Simulation summary

the aqueous cleavage of the Si-H bond of SiH(SiH3)2-H (a cluster model of silicon) by OH⁻, no further explicit waters, etchant at 1 mol/L, associative path; ωB97M-V/C-PCM//B3LYP-D4 (remark: this method missed its lab check; the change with temperature is unreliable; with so few waters the separated reactants lie too high, so the etchant seems too reactive); log10(k_Eyring/s⁻¹) per bond at 80 °C with 1 mol/L etchant 7.0